Within r²SCAN, Pd8Ti2Zr in C2/m is found to have a Zr 4d partial density of states at the Fermi level per eV per Zr atom of 0.79, a Ti 3d partial density of states at the Fermi level per eV per Ti atom of 1.16 and a Pd 4d partial density of states at the Fermi level per eV per Pd atom of 0.20.